DFT results

Dy3WO6(BO3) in P63 | r2SCAN | O 2p PDOS per atom integrated over occupied states 4.9 | occupied O 2p band center relative to the valence band maximum -2.10 eV
BiScO3 in P21/c | r2SCAN | K/G 1.72 | longitudinal wave velocity 4.52 km s⁻¹ | shear-wave speed c_s 2.59 km s⁻¹ | mean acoustic wave velocity 2.87 km s⁻¹ | θ_Debye 355 K | κ_L,min 0.93 W/m-K
Na2TlTiCl6 in P1 | r2SCAN+U+rVV10 | shortest Ti–Cl bond length 2.42 Å | shortest Na–Cl bond length 2.71 Å | shortest Tl–Cl bond length 3.00 Å
Fr2LiCeBr6 in Fm-3m | r2SCAN+U | maximum bromine nuclear quadrupole resonance (NQR) frequency 29.0 MHz
LiAgSiF6 in P-31c | r2SCAN | avg. Bader vol. (Li) 2.9 Å3 | avg. Bader vol. (Ag) 20.5 Å3 | avg. Bader vol. (Si) 2.3 Å3 | avg. Bader vol. (F) 14.0 Å3
CoCr3P6Te2O24 in P1 | r2SCAN+U | logarithmic volume derivative of the magnetic moment 0.07 | hydrostatic bulk modulus 56.8 GPa
Nb2Pt9Ag in P4/mmm | r2SCAN | B_0 245 GPa
Cs3NpBr6 in P21/c | r2SCAN+U | Np atomic magnetic moment μ(Np) 3.78 μB
K2Ca6Si4O15 in P2/c | r2SCAN shifted to the HSE06 gap | energy at which direct absorption first reaches 1 per micrometre 7.09 eV | calculated absorption onset relative to the band gap 0.43 eV | energy at which direct absorption first reaches 10 per micrometre 7.68 eV | α_dir(589 nm) 0.00 per μm | ideal solar cell efficiency η (thickness L = 0.5 μm, direct absorption) 0.0 %
W2Co9Ni in P4/mmm | r2SCAN | modulus of the W atomic spin moment with SO coupling 0.20 μB | modulus of the Ni atomic spin moment with SO coupling 0.90 μB
NbVO4 in I41md | r2SCAN+U | mean atomic volume 11.1 Å³ per atom
FePd6Au2 in C2/m | r2SCAN | single-crystal elastic constant C11 252 GPa | single-crystal elastic constant C12 160 GPa | single-crystal elastic constant C13 123 GPa | single-crystal elastic constant C22 212 GPa | single-crystal elastic constant C23 157 GPa | single-crystal elastic constant C33 256 GPa